[SevenNet-l3i5 (machine-learned potential)] YSc3In2N6 (space group P-3m1), neutral In vacancy, 36-atom cell, from the pure elements: E_form = 3.16 eV
[DFT-r2SCAN] orthorhombic Pd3Cu3Au2 (space group Cmmm): density of states within about 0.4 eV of the Fermi energy = 0.479 states/eV per atom
[PET-OMat-S (machine-learned potential)] monoclinic Sn3GeP4 (space group C2/m) (remark: doubtful: it includes the strain energy of another functional's geometry): E_mix (ref. GeP and SnP, both R-3m) = 15.62 meV atom⁻¹
[DFT-HSE06] trigonal SrMn2F6 (space group P-31m), (10-11)-oriented surface, 14.0 Å film: average nearest-neighbour interatomic distance = 2.123 Å, distance between the top and bottom atomic planes of the slab = 12.94 Å, separation of the closest pair of atoms = 2.001 Å
[DFT-r2SCAN] monoclinic AgCu (space group P21/m): separation of the closest pair of atoms = 2.495 Å
[DFT-PBEsol] hexagonal Y5Si3 (space group P63/mcm), point defect Ti_Y (15-fold site), 1 in 20: density of states within about 0.4 eV of the Fermi energy = 0.710 states/eV per atom
[DFT-r2SCAN] tetragonal HfZrCN (space group P4mm), point defect Sn_Zr (next to 2 C and 4 N), 1 in 12: a-axis length = 3.270 Å, unit-cell edge length c = 13.84 Å, mean dopant–neighbour distance over the 6 closest atoms = 2.297 Å, ΔV_atom/V_atom = 0.210 %
[rVV10] monoclinic V2Sn2S5Se3 (space group Cm), ultrathin sheet, 2 layers: vacuum work function = 5.80 eV